## SiCl2/α-Al2O3(0001) (clean surface), coverage 0.73 per nm², reacted: split into Si (on O) and 2 × Cl (on Al), 2 Si-Cl bonds opened
r2SCAN+rVV10 results
shortest bond from adsorbate Cl to surface Al: 2.11 Å
shortest bond from adsorbate Si to surface O: 1.81 Å